Computed values

| Formula | Space group | Case | Method | Remark | Result |
|---|---|---|---|---|---|
| copper indium telluride (CuInTe₂) | I4̄2d | Ge dopant on a Cu site (GeCu), 1 in 8 | HSE06 | doubtful: it includes the strain energy of another functional's geometry | substitution energy E_sub 2.59 eV |
| ordered Ga₀.₇₅Al₀.₂₅P₀.₇₅As₀.₂₅(0 1 0) surface | Pmm2 | 9.7 Å film | r²SCAN | - | surface formation energy 0.89 J m⁻² |
| Mo₂W₃Ta₃ | Amm2 | Nb dopant on a Ta site (NbTa) (next to 2 Mo, 2 Ta and 4 W), 1 in 12 | r²SCAN | - | substitution energy E_sub 0.06 eV |
| C14 Fe₂Hf(101̄0) surface | P6₃/mmc | 4.2 Å film | r²SCAN+rVV10 | - | net magnetization 1.53 μB per atom |
| ordered Mg₇In₀.₅Ga₀.₅ | P4/mmm | neutral vacancy on the Mg sublattice (VMg) (site 3 of 5), 64-atom cell | HSE06 | doubtful | DOS near EF (about ±0.4 eV) 0.329 states/eV per atom |
| ordered Ga₀.₈₇₅Al₀.₁₂₅As₀.₂₅Sb₀.₇₅ | Cm | neutral vacancy on the As sublattice (VAs) (next to 4 Ga), 32-atom cell, from the pure elements | r²SCAN | - | defect formation enthalpy ΔHf 3.22 eV |
| Hf2NbTi2C5 | R-3m | neutral Ti-on-Nb antisite, 40-atom cell | HSE06 | - | DOS near EF (about ±0.4 eV) 0.148 states/eV per atom |
| Ir₂SrB₂ | Fddd | Al dopant on a B site (AlB), 1 in 12 | PBEsol | - | substitution energy E_sub 0.80 eV |
| ordered Re₃Fe₃Al₀.₅Ga₁.₅ | Fmm2 | - | r²SCAN | - | volume per atom 13.5 Å^3/atom |
| FeRuTe₄ | P2/m | neutral vacancy on the Ru sublattice (VRu), 24-atom cell | r²SCAN | - | average nearest-neighbor outward relaxation at the defect site 0.023 Å; maximum host-atom displacement 0.057 Å |
| BiGaSr | Pnma | - | r²SCAN+SOC | - | DOS near EF (about ±0.4 eV) 0.201 states/eV per atom |
| kononovite (MgNaSO₄F) | - | neutral vacancy on the S sublattice (VS), 32-atom cell | PBEsol | - | absorption edge at α = 10 μm⁻¹ 2.294 eV; optical reflectivity at a wavelength of 589 nm 13.47 %; n(589 nm) 2.108; k (589 nm) 0.293; n(193 nm) 1.606; k (193 nm) 0.040 |
| GaLiSeS | I2₁2₁2₁ | - | PBEsol | - | formation enthalpy -0.96 eV/atom |
| ordered Cd₀.₅Zn₀.₅O | P2 | Y dopant on a Zn site (YZn) (site 2 of 2), 1 in 6 | WC | doubtful: it includes the strain energy of another functional's geometry | substitution energy E_sub -4.35 eV |
| InAl5As5Sb | Cm | neutral Al vacancy (site 4 of 5), 36-atom cell, from the pure elements | revTPSS | doubtful: it includes the strain energy of another functional's geometry | defect formation enthalpy ΔHf 2.85 eV |
| ZnCoRhTa(1 1 0) surface | F4̄3m | 4.2 Å film | HSE06 | - | computed band gap 0.00 eV |
| Ni₃Pt(0 1 0) surface | C2/m | 5.2 Å film | HSE06 | doubtful: the cells may be in different spin or electronic states, so their differences needn't come from the stated change | net magnetization 0.84 μB per atom |
| YbPtSb | F-43m | (110) surface, 11.5 Å film | r²SCAN | - | WF 3.65 eV |
| SrThBr6 | Pmma | sheet, 1 layer | rVV10 | - | VBM depth below vacuum 6.71 eV |
| Ni7Cu2 | P-31m | - | PBEsol | - | DOS near EF (about ±0.2 eV) 1.494 states/eV per atom; spin polarization near the Fermi level -73.13 %; polycrystalline shear modulus in the Voigt-Reuss-Hill approximation 94.24 GPa; Young's modulus E in the Hill approximation 246.8 GPa; C11 373.0 GPa; C12 149.8 GPa |
| ScAlN2 | Pmc21 | neutral N vacancy (4-fold site), 32-atom cell | PBEsol | - | average nearest-neighbor outward relaxation at the defect site 0.017 Å; maximum host-atom displacement 0.287 Å |
| ordered CsMg₀.₅Cd₀.₅P | P4̄m2 | neutral Cs self-interstitial (Csᵢ), 24-atom cell | r²SCAN | - | maximum host-atom displacement 0.576 Å |
| RhRuZrHf | F4̄3m | - | PBEsol | - | frequency of the lowest Γ-point optical mode (negative values denote imaginary frequencies) 142.7 cm⁻¹ |
| Al₃CuTi₂(101̄0) surface | P6₃/mmc | 8.9 Å film | r²SCAN+D3(BJ) | doubtful: it includes the strain energy of another functional's geometry | surface formation energy 2.17 J m⁻² |
| La2IrPt3Ga4 | P-4m2 | neutral La vacancy, 30-atom cell, from the pure elements | PET-OMAD-S (machine-learned potential) | - | defect formation enthalpy ΔHf 3.95 eV |
| ordered Hg₀.₅Zn₀.₅S(0 1 0) surface | Pna2₁ | 4.0 Å film | SevenNet-0+D3(BJ) (machine-learned potential) | - | surface formation energy 0.39 J m⁻² |
| TaZr₄C₄(1 0 0) surface | I4/m | 14.5 Å film | PBEsol | - | WF 3.36 eV |
| Pd₄MgSb | C2/m | neutral Sb antisite on the Pd site (SbPd) (next to 3 Mg, 7 Pd and 2 Sb), 36-atom cell | PBEsol | - | DOS near EF (about ±0.4 eV) 0.389 states/eV per atom |
| Co₆NbTi₅ | Immm | - | HSE06 | - | DOS near EF (about ±0.4 eV) 0.464 states/eV per atom |
| ordered Ba₀.₅Sr₀.₅Nb₂O₆ | P2/m | - | PBEsol | - | volume per atom 13.5 Å^3/atom |
| Zr3Co2Ga4 | P-6 | neutral Ga-on-Co antisite (next to 3 Ga and 6 Zr), 27-atom cell | HSE06 | - | DOS near EF (about ±0.4 eV) 0.281 states/eV per atom |
| Cu₈AgPt₃(0 0 1) surface | C2/m | 12.8 Å film | PBEsol | doubtful: the cells may differ in a second way, such as a distortion that only some of them made, so their differences needn't come from the stated change | WF 4.98 eV |